DFT results

compound  symmetry  case  method  remark  result
HfZrO4  Pc  La on Zr's site next to interstitial H, an ordered alloy, in its lowest form at each charge  HSE06  not checked against measurements  (0/2-) CTL above the VBM 3.86 eV; pressure coefficient of ε(0/-2) − E_V 3 meV/GPa; d(E_C − E_T)/dp, 0/-2 level 8 meV/GPa
bare cubic TaN(100), distorted  -  surface Ta atom (bonded to 5 N, and to C of the adsorbate; 0.5 Å below the adsorbate-free surface's top heavy atom; one of 2 alike) beside intact adsorbed Ru(EtCp)2, coverage 0.65 per nm²  RPBE ΔSCF on r2SCAN+rVV10 geometries  its lab check passed, but had no case like this; the thin slab distorts; the surface is metastable, as it has a lower form; a lower magnetic state wasn't used; partly dissociated, with a bond stretched by over 18%; the slab is probably too thin, so it may be 0.4 eV off; a bond of the surface opens  Ta 4f7/2 core-level shift with respect to the substrate line -0.16 eV